Formula	Symmetry	Case	Functional	Surface energy γ [J m⁻²]
orthorhombic ZrTaC2 (010)	Pmmn	d_slab = 6.8 Å	mBEEF	1.3